Simulation summary

PBE+D3(BJ) gives a (11-20)-oriented hexagonal BrCl$_{2}$Na$_{3}$ surface [P-6m2] (d$_{slab}$ = 6.0 Å) (remark: doubtful: it includes the strain energy of another functional's geometry) a surface energy of 0.41 J/m².
PET-MAD-S 1.6 (machine-learned potential) gives the (110) surface of BaHfZn2 [P4/mmm] (7.5 Å film) a surface energy of 0.74 J/m².
SevenNet-0 (machine-learned potential) gives a (001)-oriented tetragonal C$_{3}$NbTa$_{2}$ surface [I4/mmm] (d$_{slab}$ = 6.7 Å) a surface energy of 1.70 J/m².
revPBE gives a (10-10)-oriented β-NNb$_{2}$ surface (d$_{slab}$ = 18.2 Å) (remark: doubtful: it includes the strain energy of another functional's geometry) a surface energy of 2.63 J/m².
DFT-r2SCAN gives the (010) surface of PtNiSi2 [Pmc21] (11.7 Å film) a surface energy of 2.20 J/m².
WC gives a (010)-oriented orthorhombic GaIn$_{2}$P$_{3}$ surface [Imm2] (d$_{slab}$ = 6.1 Å) (remark: doubtful: it includes the strain energy of another functional's geometry) a surface energy of 0.82 J/m².
PET-OMat-S (machine-learned potential) gives the (0001) surface of CrSn2 [P6222] (7.4 Å film) a surface energy of 0.37 J/m².
SevenNet-0 (machine-learned potential) gives a (100)-oriented tetragonal O$_{2}$Ru surface [P4$_{2}$/mnm] (d$_{slab}$ = 6.7 Å) a surface energy of 1.43 J/m².
DFT-PBE gives a (100)-oriented tetragonal CoFePd surface [I4mm] (d$_{slab}$ = 5.8 Å) a surface energy of 1.62 J/m².
DFT-PBEsol gives the (11-20) surface of LiAlS2 [R3m] (7.5 Å film) a surface energy of 0.38 J/m².
DFT-r2SCAN gives the (11-20) surface of Al5PAs3Sb [R3m] (8.1 Å film) a surface energy of 0.75 J/m².
SevenNet-0 (machine-learned potential) gives a (110)-oriented tetragonal GeO$_{4}$Si surface [I4$_{1}$md] (d$_{slab}$ = 8.6 Å) a surface energy of 0.82 J/m².
DFT-PBE predicts that a (100)-oriented orthorhombic Al$_{2}$As$_{2}$GaP surface [Imm2] (d$_{slab}$ = 4.0 Å) (remark: doubtful: it includes the strain energy of another functional's geometry) has a surface energy of 0.56 J/m².
SevenNet-l3i5 (machine-learned potential) predicts that a (100)-oriented orthorhombic F$_{3}$MgNa surface [Pnma] (d$_{slab}$ = 8.2 Å) has a surface energy of 0.60 J/m².
MACE-MPA-0+D3(BJ) (machine-learned potential) gives the (11-20) surface plane of α-alane (AlH$_{3}$) (d$_{slab}$ = 4.4 Å) a surface energy of 0.86 J/m².
PET-MAD-S 1.6 (machine-learned potential) gives a (111)-oriented cubic Ag$_{2}$O surface [Pn-3m] (d$_{slab}$ = 8.3 Å) a surface energy of 0.66 J/m².
DFT (LDA) predicts that the (100) facet of Cu2GaBSe4 [I-4, No. 82] (5.3 Å film) has a surface energy of 0.95 J/m².
DFT-PBEsol gives a (10-10)-oriented hcp Ag surface [P6$_{3}$/mmc] (d$_{slab}$ = 7.4 Å) a surface energy of 1.03 J/m². In experiments on Ag (Fm-3m), the mean surface energy is 1.12 J/m² (at the melting point).
DFT-PBEsol predicts that a (100)-oriented monoclinic Hf$_{5}$N$_{6}$Nb surface [C2/m] (d$_{slab}$ = 9.5 Å) has a surface energy of 2.98 J/m².
PET-OMAD-S (machine-learned potential) gives a (010)-oriented monoclinic C$_{2}$CaMgN$_{4}$ surface [C2/m] (d$_{slab}$ = 5.2 Å) a surface energy of 0.71 J/m².
EAM (force field) predicts that a (100)-oriented monoclinic MgPb surface [C2/m] (d$_{slab}$ = 5.5 Å) has a surface energy of 0.41 J/m².
PET-OMat-S+D3(BJ) (machine-learned potential) gives a (11-20)-oriented rhombohedral CdHgTe$_{2}$ surface [R3m] (d$_{slab}$ = 9.2 Å) a surface energy of 0.30 J/m².
PET-OMAD-S+D3(BJ) (machine-learned potential) predicts that a (11-20)-oriented trigonal AsGa$_{2}$Sb surface [P3m1] (d$_{slab}$ = 8.4 Å) has a surface energy of 0.74 J/m².
PET-MAD-S 1.6 (machine-learned potential) gives a (110)-oriented tetragonal C$_{2}$HfTi surface [P4/mmm] (d$_{slab}$ = 6.7 Å) a surface energy of 1.88 J/m².
PET-MAD-S 1.6 (machine-learned potential) gives the (010) surface of MgZn3S3Se [Cm] (3.9 Å film) a surface energy of 0.42 J/m².
DFT-r2SCAN predicts that the (11-20) surface of ZrTiInN [P-6m2] (8.0 Å film) (remark: doubtful: it includes the strain energy of another functional's geometry) has a surface energy of 1.71 J/m².
DFT-r2SCAN predicts that a (001)-oriented orthorhombic Ge$_{6}$HfTa$_{2}$ surface [C222] (d$_{slab}$ = 20.5 Å) has a surface energy of 2.04 J/m².
rev-vdW-DF2 gives a (100)-oriented tetragonal NbP surface [I4$_{1}$md] (d$_{slab}$ = 10.0 Å) (remark: doubtful: it includes the strain energy of another functional's geometry) a surface energy of 2.94 J/m².
PET-OMAD-S (machine-learned potential) predicts that the (11-20) surface of Nb2CN [R-3m] (4.7 Å film) has a surface energy of 2.94 J/m².
MACE-MPA-0 (machine-learned potential) gives a (100)-oriented epsilon-Cu$_{3}$Sn surface [Pmmn] (d$_{slab}$ = 4.3 Å) a surface energy of 0.75 J/m².
DFT-PBEsol gives a (010)-oriented monoclinic Be$_{4}$Mg$_{2}$NP$_{3}$ surface [Cm] (d$_{slab}$ = 3.5 Å) a surface energy of 0.64 J/m².
PBE+D4 gives a (110)-oriented cubic BaCuH$_{6}$In surface [F-43m] (d$_{slab}$ = 10.8 Å) (remark: doubtful: it includes the strain energy of another functional's geometry) a surface energy of 0.75 J/m².